DFT results

r²SCAN predicts that Cu₂Co (P2/m) has an a-axis lattice constant of 4.458 Å, a lattice constant b of 2.446 Å, a length of lattice vector c of 6.218 Å, a density ρ of 9.120 g/cm^3, an average nearest-neighbour interatomic distance of 2.416 Å and an angle between the a and c axes of the conventional cell of 92.50 °.
r²SCAN gives BaGa (I4/mmm) an average volume per atom of 32 Å³/atom.
r2SCAN+rVV10 gives phosphorus on the sulfur site (site 6 of 7) in MoW₃S₇Se (Pm) (1 in 28) a ΔE_sub of 2.0 eV.
r²SCAN predicts that scandium on the yttrium site in Ir₄MnY₂Si₃ (P4̄m2) (1 in 8) (remark: not the ground state) has a ΔE_sub of 0.6 eV.
r²SCAN gives the (100) facet of InBa₂O₃Br (P4/nmm) (6.4 Å film) a specific surface energy of 0.8 J/m^2.
r2SCAN+rVV10 gives the neutral germanium vacancy (10-fold site) in ordered TiSi₀.₅Ge₁.₅ (C222) (36-atom cell, from the pure elements) (remark: doubtful: it includes the strain energy of another functional's geometry) a formation enthalpy of 1.6 eV.
r2SCAN+D3(BJ)-ATM predicts that indium on the vanadium site in zircon lutetium vanadate (1 in 6) (remark: doubtful: it includes the strain energy of another functional's geometry) has a ΔE_sub of 9.8 eV.
GGA-PBEsol gives a neutral oxygen interstitial defect in Pd₄Hf₃ (R3̄) (28-atom cell) an average DOS within approximately ±0.4 eV of the Fermi level of 0.616 states/eV per atom.
HSE12 gives a two-dimensional crystal of ZrCu₂S₃ a calculated largest energy gap near the Fermi level of 1.910 eV and a calculated energy of the lowest unoccupied state relative to the highest occupied state of 1.910 eV.
r2SCAN+D3(BJ) predicts that ordered GaTe₀.₆₂₅Se₀.₃₇₅ (Pm) (remark: doubtful) has a me* of 0.26 m_e.
GGA-PBEsol predicts that nitrogen on the carbon site (site 6 of 7) in Nb₂Ta₃Hf₂C₇ (I4mm) (14.3% N) has an average DOS within approximately ±0.4 eV of the Fermi level of 0.304 states/eV per atom.
HSE gives a neutral As vacancy (site 2 of 4) in Ta3MoAs4P4 (Cm) (36-atom cell, from the pure elements) (remark: doubtful: it includes the strain energy of another functional's geometry) a formation enthalpy of 1.5 eV.
HSEsol predicts that the (001) facet of potassium tetrachloridoferrate(III) (KFeCl₄) (P2₁/c) (9.7 Å film) has an ionisation energy of 8.6 eV.
PBEsol+DMFT gives tin on the manganese site in MnLi₂Br₅ (Cm) (1 in 4) a max. long-lived d moment (PM state) of 4.708 Bohr magnetons and an instantaneous d-shell moment (maximum over sites) of 4.740 Bohr magnetons.
SevenNet-l3i5 (machine-learned potential) gives Y5NiAu4 (P4/mmm) an average volume per atom of 23 Å³/atom.
r2SCAN+D3(BJ) predicts that Zr₂HfSe₆ (P3̄1m) has an a-axis lattice constant of 6.533 Å and a length of lattice vector c of 6.181 Å.